Relaxed structures from a DFT study of a Ga dangling bond (backed by three N) near the interface of SiO2 on the polar faces of GaN

They can include metastable forms and reference structures, such as a clean host or a free molecule. Learned potentials proposed many of the starting structures, and made any amorphous part.

A reaction's end (Ga79H8N76O73Si33, net moment 1 μB), relaxed in r2SCAN:
269
Lattice="11.4786 0 0 -0.4415 11.4701 0 0.483 -0.349 25.1699" pbc="T T T"
N 2.292 8.878 0.437
N 8.45 7.224 0.51
N 4.587 11.136 0.596
N 9.375 4.205 0.698
N 6.241 4.903 0.742
N 3.214 5.758 0.713
N 0.111 6.505 0.713
N 5.402 8.034 0.685
N 1.881 0.487 0.842
N 1.002 3.493 0.847
N 10.701 9.585 0.825
N 7.715 10.375 0.836
N 10.307 1.21 0.903
N 7.191 1.948 0.89
N 4.101 2.746 0.957
Ga 4.065 9.372 1.217
Ga 3.712 0.906 1.343
Ga 8.006 5.453 1.267
Ga 1.872 7.086 1.264
Ga 10.246 7.757 1.254
Ga 7.191 8.571 1.323
Ga 1.019 10.117 1.32
Ga 6.753 0.135 1.377
Ga 8.97 2.453 1.434
Ga 2.756 4.019 1.435
Ga 11.115 4.763 1.361
Ga 4.99 6.224 1.369
Ga 0.556 1.728 1.497
Ga 5.872 3.206 1.52
Ga 9.446 10.911 1.491
N 1.892 7.064 3.248
N 10.246 7.793 3.244
N 4.085 9.336 3.215
N 6.748 0.139 3.335
N 3.673 0.909 3.322
N 11.142 4.743 3.32
N 8.054 5.513 3.255
N 4.979 6.272 3.31
N 7.186 8.554 3.273
N 1.016 10.09 3.279
N 0.578 1.697 3.417
N 8.947 2.456 3.385
N 5.863 3.208 3.433
N 2.761 3.997 3.368
N 9.412 10.864 3.413
Ga 3.21 5.789 3.949
Ga 0.116 6.541 3.907
Ga 8.501 7.278 3.935
Ga 5.409 8.066 3.915
Ga 2.342 8.833 3.929
Ga 10.736 9.558 3.945
Ga 1.908 0.397 3.961
Ga 10.283 1.187 4.022
Ga 7.186 1.916 4.005
Ga 4.079 2.695 3.998
Ga 0.994 3.492 3.996
Ga 9.37 4.257 3.962
Ga 6.31 5.013 3.977
Ga 7.63 10.333 3.967
Ga 4.54 11.099 3.951
N 1.894 0.394 5.913
N 7.174 1.926 5.939
N 4.076 2.702 5.948
N 0.996 3.473 5.929
N 9.372 4.255 5.914
N 6.304 5.013 5.924
N 3.226 5.775 5.9
N 0.129 6.535 5.886
N 8.504 7.287 5.898
N 5.427 8.059 5.882
N 2.347 8.838 5.892
N 10.745 9.568 5.898
N 7.633 10.334 5.919
N 4.545 11.104 5.909
N 10.286 1.174 5.968
Ga 8.937 2.46 6.537
Ga 11.147 4.741 6.53
Ga 1.908 7.053 6.515
Ga 10.266 7.804 6.534
Ga 9.411 10.83 6.543
Ga 6.752 0.138 6.567
Ga 3.653 0.898 6.558
Ga 0.594 1.68 6.566
Ga 5.858 3.224 6.551
Ga 2.751 4 6.551
Ga 8.053 5.519 6.589
Ga 4.988 6.287 6.568
Ga 7.184 8.558 6.569
Ga 4.118 9.325 6.557
Ga 1.013 10.095 6.568
N 6.766 0.139 8.516
N 3.646 0.895 8.505
N 0.608 1.674 8.525
N 8.924 2.455 8.464
N 5.847 3.23 8.497
N 2.722 4.004 8.498
N 11.146 4.722 8.481
N 4.996 6.28 8.533
N 1.936 7.056 8.466
N 10.263 7.804 8.495
N 7.195 8.56 8.528
N 4.139 9.322 8.508
N 1.016 10.106 8.544
N 9.438 10.815 8.492
N 8.039 5.51 8.553
Ga 10.269 1.175 9.02
Ga 0.145 6.526 8.982
Ga 7.164 1.943 9.13
Ga 4.059 2.714 9.061
Ga 9.374 4.218 9.128
Ga 3.244 5.752 9.141
Ga 2.374 8.853 9.124
Ga 1.912 0.404 9.234
Ga 0.978 3.458 9.189
Ga 6.269 4.985 9.232
Ga 8.502 7.29 9.195
Ga 5.447 8.054 9.236
Ga 10.751 9.554 9.207
Ga 7.673 10.344 9.162
Ga 4.55 11.112 9.155
N 10.237 1.184 10.898
N 3.989 2.758 10.944
N 0.217 6.525 10.887
N 7.134 1.959 11.078
N 9.372 4.204 11.065
N 3.24 5.751 11.132
N 2.393 8.848 11.079
N 7.743 10.365 11.106
N 4.547 11.147 11.089
N 0.903 3.428 11.212
N 6.218 4.946 11.241
N 8.522 7.26 11.175
N 5.495 8.047 11.195
N 10.791 9.492 11.247
N 1.931 0.405 11.302
Ga 1.946 7.065 11.376
Ga 11.108 4.824 11.626
Ga 6.786 0.152 11.686
Ga 3.776 1.025 11.728
Ga 0.432 1.563 11.722
Ga 8.921 2.411 11.673
Ga 5.723 3.109 11.726
Ga 8.019 5.44 11.747
Ga 10.334 7.623 11.683
Ga 9.527 10.908 11.684
Ga 2.72 3.959 11.806
Ga 4.97 6.305 11.945
Ga 7.254 8.612 11.863
Ga 4.167 9.364 11.899
Ga 1.095 10.038 11.934
O 10.691 6.036 13.084
O 10.955 0.323 13.197
O 4.875 2.019 13.197
H 2.735 3.889 13.325
O 6.678 -0.146 13.439
O 8.932 1.978 13.434
O 8.213 5.237 13.527
O 7.426 8.927 13.656
O 1.355 9.628 13.685
O 4.884 6.385 13.77
Si 9.615 5.543 14.229
Si 9.807 0.913 14.267
Si 7.074 10.336 14.386
Si 4.953 2.357 14.81
O 3.022 7.907 14.832
O 8.497 11.093 14.758
O 6.051 3.575 14.877
Si 2.338 9.378 14.933
O 10.162 4.225 14.954
O 3.502 10.516 14.993
Si 3.958 6.599 15.073
O 2.933 5.338 15.191
O 9.544 6.83 15.21
O 3.514 2.81 15.374
O 10.529 1.657 15.5
H 0.424 6.737 15.517
O 1.015 3.326 15.617
O 5.421 1.107 15.709
O 6.083 10.168 15.677
Si 10.917 3.182 15.93
Si 2.482 3.952 15.898
O 7.318 5.824 15.992
Si 4.717 10.994 15.967
Si 6.764 4.281 16.151
O 1.524 9.428 16.326
N 0.568 6.183 16.352
Si 8.456 6.939 16.387
O 4.754 6.764 16.517
O 8.154 8.518 16.627
O 7.918 3.297 16.693
H 1.391 6.575 16.787
O 10.498 9.825 16.877
H 11.28 6.405 16.973
O 5.614 4.418 17.292
O 10.374 3.354 17.468
O 2.586 4.143 17.479
Si 0.497 9.585 17.536
Si 8.998 9.629 17.475
O 4.245 10.746 17.496
O 8.107 10.967 17.663
Si 5.265 5.915 17.833
O 9.098 6.457 17.801
Si 8.842 3.2 18.032
O 0.525 8.242 18.463
O 0.938 10.846 18.474
O 6.604 6.418 18.656
O 8.585 1.815 18.809
Si 2.739 4.858 18.898
O 4.061 5.806 18.899
Si 4.887 -0.2 19.015
Si 8.015 0.315 18.976
Si 8.144 5.967 19.029
O 9.31 9.154 18.999
O 6.424 0.276 19.131
O 8.375 4.362 19.075
O 1.469 5.813 19.222
O 3.985 1.129 19.265
Si 1.026 7.3 19.687
O 2.903 3.634 19.918
Si 1.202 -0.148 20.024
O 4.049 10.034 20.018
O 1.647 1.386 20.289
Si 3.128 2.082 20.27
O 2.334 7.993 20.327
Si 9.422 10.082 20.333
O 8.152 11.076 20.324
O 8.629 6.624 20.415
O 10.698 11.067 20.413
O 11.263 7.099 20.726
Si 2.898 9.374 20.963
O 1.673 10.428 21.01
Si 9.775 7.353 21.302
O 9.494 8.943 21.465
O 3.966 2.194 21.646
O 5.355 0.046 22.32
O 3.263 8.989 22.506
Si 4.832 1.482 22.792
O 9.639 6.744 22.819
O 5.748 8.969 23.398
O 4.916 4.483 23.502
O 11.06 4.604 23.537
O 1.13 7.661 23.5
O 6.042 2.248 23.564
O 9.775 2.242 23.613
O 8.358 4.423 23.629
O 2.324 5.054 23.554
O 1.116 1.214 23.726
O 6.968 6.572 23.656
O 7.786 -0.235 23.795
O 4.271 6.925 23.794
O 8.331 8.647 23.821
Si 2.281 8.728 23.79
Ga 5.599 10.708 23.771
O 9.911 10.668 23.815
O 3.694 1.037 23.932
Ga 0.76 5.913 23.921
Si 8.521 7.061 23.942
O 1.607 10.217 23.872
Si 9.788 3.781 24.042
Ga 6.599 4.014 23.962
Ga 10.852 0.908 24.099
Si 3.772 5.397 24.085
Si 5.73 7.571 24.084
Si 8.445 10.182 24.235
Si 2.302 0.295 24.252
H 7.647 1.568 25.034
H 1.494 3.091 24.993
H 11.131 9.357 24.978
H 4.664 2.422 25.111

A reaction's end (Ga79H8N76O73Si33, net moment 1 μB), relaxed in r2SCAN:
269
Lattice="11.4786 0 0 -0.4415 11.4701 0 0.483 -0.349 25.1699" pbc="T T T"
N 2.283 8.865 0.42
N 8.446 7.221 0.497
N 4.579 11.127 0.578
N 9.365 4.2 0.682
N 6.234 4.9 0.725
N 3.206 5.752 0.696
N 0.1 6.496 0.698
N 5.398 8.028 0.665
N 1.873 0.48 0.831
N 0.994 3.489 0.83
N 10.695 9.58 0.808
N 7.708 10.366 0.816
N 10.299 1.205 0.887
N 7.181 1.943 0.871
N 4.093 2.744 0.944
Ga 1.862 7.077 1.247
Ga 10.239 7.752 1.239
Ga 4.057 9.363 1.196
Ga 3.706 0.902 1.324
Ga 11.105 4.757 1.346
Ga 7.998 5.45 1.251
Ga 7.183 8.564 1.308
Ga 1.012 10.109 1.305
Ga 6.745 0.129 1.356
Ga 8.96 2.448 1.414
Ga 2.747 4.016 1.421
Ga 4.981 6.22 1.352
Ga 0.549 1.724 1.48
Ga 5.864 3.204 1.502
Ga 9.439 10.905 1.472
N 8.042 5.516 3.239
N 1.879 7.063 3.229
N 10.236 7.794 3.228
N 4.073 9.335 3.195
N 6.735 0.14 3.314
N 3.665 0.911 3.303
N 11.13 4.744 3.304
N 4.967 6.273 3.292
N 7.173 8.554 3.258
N 1.006 10.089 3.264
N 0.569 1.7 3.399
N 8.934 2.458 3.365
N 5.852 3.211 3.414
N 2.75 3.999 3.353
N 9.402 10.863 3.395
Ga 1.9 0.398 3.939
Ga 9.358 4.26 3.943
Ga 3.197 5.793 3.935
Ga 0.104 6.543 3.89
Ga 8.491 7.281 3.918
Ga 5.395 8.067 3.9
Ga 2.332 8.83 3.91
Ga 10.726 9.559 3.929
Ga 7.616 10.336 3.944
Ga 4.528 11.098 3.933
Ga 10.272 1.191 3.995
Ga 7.172 1.918 3.985
Ga 4.069 2.698 3.981
Ga 0.984 3.495 3.981
Ga 6.296 5.016 3.96
N 1.887 0.402 5.889
N 10.271 1.186 5.938
N 7.157 1.935 5.92
N 4.065 2.712 5.931
N 0.983 3.483 5.913
N 9.357 4.265 5.894
N 6.285 5.022 5.907
N 3.208 5.787 5.884
N 0.111 6.543 5.868
N 8.491 7.297 5.884
N 5.407 8.064 5.867
N 2.335 8.836 5.87
N 10.733 9.576 5.885
N 7.615 10.344 5.895
N 4.529 11.107 5.892
Ga 6.734 0.148 6.547
Ga 3.643 0.91 6.537
Ga 0.581 1.686 6.534
Ga 8.922 2.469 6.51
Ga 5.845 3.236 6.54
Ga 2.742 4.013 6.536
Ga 11.133 4.753 6.514
Ga 1.887 7.057 6.511
Ga 10.255 7.809 6.521
Ga 7.163 8.569 6.539
Ga 4.097 9.328 6.548
Ga 1.014 10.1 6.54
Ga 9.392 10.846 6.505
Ga 8.034 5.525 6.565
Ga 4.966 6.291 6.56
N 8.906 2.472 8.434
N 6.746 0.158 8.498
N 3.642 0.918 8.486
N 0.595 1.676 8.489
N 5.838 3.249 8.489
N 2.717 4.027 8.478
N 11.131 4.737 8.463
N 8.015 5.522 8.53
N 4.968 6.286 8.523
N 1.898 7.062 8.456
N 10.245 7.824 8.496
N 7.167 8.581 8.496
N 4.11 9.328 8.499
N 1.027 10.116 8.51
N 9.41 10.847 8.451
Ga 10.252 1.202 8.988
Ga 4.048 2.741 9.048
Ga 0.13 6.528 9.011
Ga 7.154 1.962 9.117
Ga 0.976 3.465 9.143
Ga 9.357 4.232 9.103
Ga 8.457 7.303 9.139
Ga 10.748 9.616 9.116
Ga 7.651 10.361 9.131
Ga 4.531 11.12 9.134
Ga 1.909 0.415 9.193
Ga 6.249 5.005 9.232
Ga 3.204 5.785 9.168
Ga 5.423 8.058 9.21
Ga 2.349 8.831 9.152
N 10.224 1.219 10.869
N 3.992 2.788 10.936
N 0.121 6.536 10.935
N 9.346 4.213 11.027
N 7.129 1.978 11.067
N 0.918 3.423 11.13
N 3.188 5.789 11.122
N 8.476 7.298 11.145
N 2.368 8.823 11.082
N 7.724 10.386 11.074
N 4.529 11.149 11.07
N 5.474 8.05 11.156
N 10.801 9.594 11.151
N 1.938 0.424 11.265
N 6.22 4.982 11.262
Ga 10.272 7.792 11.377
Ga 0.441 1.585 11.644
Ga 11.097 4.768 11.611
Ga 1.859 7.058 11.648
Ga 9.503 10.951 11.644
Ga 6.766 0.171 11.662
Ga 3.774 1.05 11.689
Ga 8.914 2.433 11.672
Ga 5.726 3.139 11.721
Ga 2.702 3.993 11.775
Ga 8.041 5.462 11.753
Ga 7.207 8.648 11.845
Ga 4.139 9.351 11.812
Ga 4.919 6.321 11.937
Ga 1.119 10.069 11.904
O 10.947 0.27 13.153
O 4.895 2.076 13.195
H 2.657 3.954 13.304
O 11.034 5.351 13.339
H 4.26 9.335 13.324
O 6.732 -0.015 13.431
O 9.05 2.046 13.445
O 8.37 5.269 13.508
N 1.349 6.912 13.517
O 7.398 9.008 13.627
O 1.429 9.699 13.672
O 4.754 6.389 13.781
H 0.696 7.548 13.964
H 1.647 6.178 14.165
Si 9.867 0.912 14.253
Si 9.75 5.35 14.313
Si 7.072 10.417 14.37
Si 4.983 2.422 14.801
O 8.501 11.146 14.781
O 6.125 3.594 14.896
O 3.114 8.044 15.037
Si 2.368 9.498 14.968
O 3.464 10.688 15.051
Si 3.975 6.672 15.164
O 9.762 6.722 15.223
O 3.518 2.92 15.294
O 9.93 4.122 15.327
O 2.832 5.479 15.367
O 10.695 1.592 15.469
O 6.068 10.243 15.651
O 5.417 1.2 15.754
O 0.96 3.538 15.761
Si 2.507 3.99 15.957
O 7.494 5.723 16.021
Si 4.723 11.084 15.995
Si 10.905 3.087 16.069
Si 6.859 4.217 16.207
O 1.459 9.537 16.291
Si 8.648 6.84 16.398
O 4.865 6.747 16.546
O 8.26 8.413 16.614
O 7.9 3.144 16.818
O 10.465 9.887 16.907
O 5.678 4.398 17.311
O 2.724 4.047 17.53
Si 0.467 9.599 17.531
Si 8.986 9.576 17.502
O 4.269 10.786 17.516
O 10.4 3.1 17.625
O 8.021 10.863 17.73
O 9.216 6.38 17.848
Si 5.344 5.887 17.867
Si 8.843 3.068 18.145
O 0.51 8.184 18.346
O 0.932 10.812 18.518
O 6.689 6.378 18.672
Si 2.796 4.844 18.917
O 4.129 5.778 18.926
Si 4.852 -0.187 19.049
O 8.566 1.708 18.954
Si 8.222 5.907 19.049
O 9.337 9.098 19.018
Si 7.973 0.215 19.064
O 8.422 4.297 19.129
O 1.506 5.8 19.113
O 6.388 0.25 19.235
O 3.958 1.152 19.272
Si 1.018 7.268 19.588
O 2.874 3.651 19.983
O 3.98 10.043 20.02
Si 1.17 -0.156 20.054
O 1.631 1.375 20.318
Si 3.105 2.088 20.297
O 2.295 7.996 20.253
O 8.664 6.575 20.444
Si 9.432 10.024 20.356
O 8.105 10.936 20.391
O 10.652 11.084 20.408
O 11.289 7.031 20.663
Si 2.84 9.352 20.949
O 1.611 10.401 21.049
Si 9.829 7.301 21.301
O 9.589 8.893 21.48
O 3.957 2.189 21.662
O 5.343 0.035 22.314
O 3.232 8.939 22.477
Si 4.831 1.471 22.795
O 9.679 6.72 22.832
O 5.74 8.956 23.373
O 4.907 4.464 23.491
O 11.068 4.569 23.525
O 2.318 5.055 23.535
O 1.1 7.654 23.495
O 6.045 2.236 23.559
O 9.76 2.226 23.602
O 8.356 4.412 23.61
O 6.976 6.565 23.636
O 1.113 1.203 23.71
O 7.781 -0.247 23.778
O 4.278 6.909 23.776
O 8.334 8.638 23.791
Si 2.264 8.71 23.776
Ga 5.595 10.693 23.756
O 9.908 10.66 23.798
O 3.693 1.028 23.935
Ga 6.596 4.008 23.946
Ga 0.747 5.9 23.906
Si 8.531 7.053 23.925
O 1.613 10.208 23.862
Si 9.782 3.767 24.027
Ga 10.848 0.9 24.083
Si 3.768 5.387 24.069
Si 5.734 7.56 24.063
Si 2.298 0.286 24.242
Si 8.442 10.172 24.215
H 7.635 1.565 25.015
H 1.486 3.09 24.976
H 11.125 9.35 24.961
H 4.653 2.425 25.099
